Formula & Symmetry & System & Method & ε(0) \\
\hline
hexagonal WN2 & P63/mmc & +2.4% uniaxial strain along [0001], other dimensions held & DFT (PBE) & 14.5 \\